DFT results

| Crystal | Case | Method | Remark | Result |
|---|---|---|---|---|
| non-crystalline InGaZnO4 formed by cooling at 3 kelvin per picosecond | O atom (bonded to 1 In, 1 Ga and 2 Zn; to 1 In, 1 Ga and 1 Zn without the defect; 3.73 Å from the defect) at an O vacancy holding two H (charge 0; as two H on metals; the missing O was bonded to 2 In, 1 Ga and 1 Zn; nearest metals Ga at 1.7 Å, Zn at 2.0 Å, In at 2.2 Å, In at 2.6 Å and Zn at 3.3 Å) | LAK on r²SCAN geometries | such values missed their lab check; a learned potential made the glass | ¹⁷O C_Q -2.24 MHz |
| amorphous Ga2O3 | O atom (bonded to 3 Ga; 2.85 Å from the defect) at an O vacancy holding two H (charge 0; as two H on metals; the missing O was bonded to 3 Ga; nearest metals Ga at 1.6 Å, Ga at 1.8 Å, Ga at 2.7 Å, Ga at 2.8 Å and Ga at 3.4 Å) | HSE06 on r²SCAN geometries | such values missed their lab check; a learned potential made the glass | ¹⁷O C_Q 6.48 MHz |
| amorphous InGaZnO_x (In/Ga/Zn molar ratio 4/2/3) | O atom (bonded to 1 In, 1 Ga and 1 Zn; 2.21 Å from the defect) at an O vacancy (charge 0; the missing O was bonded to 2 In and 2 Ga; nearest metals Ga at 1.5 Å, Ga at 1.9 Å, In at 2.4 Å, In at 2.5 Å and Zn at 3.5 Å) | LAK on r²SCAN geometries | such values missed their lab check; a learned potential made the glass; it may ionize in a larger cell | ¹⁷O C_Q 5.37 MHz |
| amorphous InGaZnO_x (In/Ga/Zn molar ratio 1/3/2) | O atom (bonded to 3 Ga; 2.69 Å from the defect) at an O vacancy (charge 0; the missing O was bonded to 3 Ga; nearest metals Ga at 1.4 Å, Ga at 1.7 Å, Ga at 2.1 Å, Ga at 3.5 Å and Ga at 3.5 Å) | r2SCAN | such values missed their lab check; a learned potential made the glass | ¹⁷O C_Q 4.76 MHz; EFG asymmetry parameter η 0.40 |